According to HISS, a Si dangling bond (backed by three N) with added S near the interface of SiO2 on Si3N4 (6.8 Å into the amorphous Si3N4 from interface 1) (remark: one site in one model; a metastable level in HSE06; a lower structure may be missing; the passivant also bonds to other atoms; its rebonding leaves an atom further out short of a bond; the same calculation in HSE06 missed its lab check) has a (+1/0) charge transition level above the a-Si3N4 VBM of 3.12 eV and a (0/-1) charge transition level above the a-Si3N4 VBM of 2.56 eV.